Calculated properties

With DFT-PBE, we obtain for MnZnO2 (Cm) a maximum atom-resolved spin moment of 4.304 μB. Calculations on Hf₂Ta₃C₅ (R3̄m) (-0.5% strain applied along the [11̄00] axis) with DFT-PBEsol yield a density of states within about 0.2 eV of the Fermi energy of 0.254 states/eV per atom, an elastic strain energy of 0.569 meV per atom and a σ_uniaxial (tensile > 0) of -2.712 GPa. Calculations on GaGe₂InTe₅ (P3m1) (at the lattice parameters of ScGe₂InTe₅) with rev-vdW-DF2 yield an average nearest-neighbor distance of 2.895 Å and an avg. NN distance at the Ga site (6 neighbors) of 2.964 Å. With DFT-PBEsol, we obtain for Au10SnBi (C2) (-1.6% uniaxial strain along [100]) a density of states within about 0.4 eV of the Fermi energy of 0.307 states/eV per atom. Calculations on Ir₂GeSi (Pmn2₁) with PET-OMAD-S (machine-learned potential) yield a volume of 14.7 Å^3/atom. Calculations on D03 Fe₃Ga with DFT-PBEsol yield a net magnetization of 1.48 μ_B/atom. Calculations on CoPdNi₂Ge₄ (Pm) with DFT-PBE yield a density of states within about 0.2 eV of the Fermi energy of 0.353 states/eV per atom. Calculations on Cd₂SSe (Pm) with DFT (LDA) yield a calculated Eg of 0.52 eV. Calculations on LiNbO3 (C2/m) (+1% biaxial strain in the (001) plane, other dimensions held) with DFT-PBE (remark: doubtful) yield an electron effective mass of 2.90 m₀. With DFT (LDA), we obtain for CaTiCd₄Sb₄ (P2/m) a density of states within about 0.2 eV of the Fermi energy of 0.495 states/eV per atom, a spin polarisation in the vicinity of the Fermi level of 65.42 % and a maximum atom-resolved spin moment of 1.043 μB. With DFT-PBE, we obtain for Fe₃Co₂Ni (P4/mmm) ((001) plane strained biaxially by -1.5%) a net magnetization of 2.09 μ_B/atom. With AM05, we obtain for Fe3Co2Mn (P-3m1) a density of states within about 0.2 eV of the Fermi energy of 1.029 states/eV per atom, a spin polarisation in the vicinity of the Fermi level of 31.12 % and a maximum atom-resolved spin moment of 2.552 μB. Calculations on zinc-blende AlP (F-43m) (-0.8% biaxial strain in the (001) plane) with PBEsol+D3(BJ) (remark: without LO-TO splitting) yield a top zone-centre optical mode of 453 cm-1. In experiments on unstrained AlP (zincblende, F-43m), the zone-centre TO phonon is 440 cm⁻¹. With DFT-PBE, we obtain for Nb₃Si₃C₅ (Cm) (remark: doubtful: it includes the strain energy of another functional's geometry) an E_f of 0.06 eV atom⁻¹. With PET-MAD-S 1.6 (machine-learned potential), we obtain for Pd₄Al₃Ga (R3) a volume of 14.5 Å^3/atom. Calculations on Pb₃LaTa₃O₁₂ (R3m) with AM05 yield an E_f of -2.48 eV atom⁻¹. Calculations on delafossite AuAlO₂ (R3̄m) (P = 3 GPa) with SevenNet-l3i5 (machine-learned potential) yield a volume of 11.0 Å^3/atom. Calculations on a sheet of ZrS2 with DFT-PBEsol yield an average nearest-neighbor distance of 2.547 Å, a z_max − z_min of the atomic positions of 2.899 Å, a lattice constant a of 3.628 Å and an avg. NN distance at the Zr site (6 neighbors) of 2.547 Å. Calculations on LaLuAl₂O₆ (Pmma) ((010) plane strained biaxially by -3.6%) with PBE0@PBE yield a calculated minimum direct band gap of 6.681 eV. Calculations on Sr₄Te₃Se (Pm3̄m) with SevenNet-l3i5 (machine-learned potential) yield an E_f of -1.80 eV atom⁻¹. With DFT-PBE, we obtain for GeSi₃O₈ (P4̄m2) (P = 6 GPa) a lattice constant a of 5.285 Å, a c-axis lattice parameter of 7.519 Å, a theoretical density of 2.253 g/cm^3, an average nearest-neighbor distance of 1.603 Å, a distance from germanium to the closest atom in its first coordination shell of 1.698 Å and a longest center-to-vertex distance in the Ge coordination polyhedron of 1.698 Å. With DFT (LDA), we obtain for TiNbCSi (R3m) a density of states within about 0.2 eV of the Fermi energy of 0.593 states/eV per atom and a mean carrier speed at the Fermi energy of 4.195 10⁵ m/s. With MACE-MPA-0 (machine-learned potential), we obtain for YGaInN₃ (P3m1) a C11 of 234.6 GPa, a C12 of 127.5 GPa, a C13 of 83.04 GPa, a C33 of 271.4 GPa and a C44 of -45.21 GPa. With DFT (LDA), we obtain for Th₂Ag (I4/mcm) a calculated Eg of 0.00 eV. As measured, it has a band gap of 0 eV (a metal, no gap).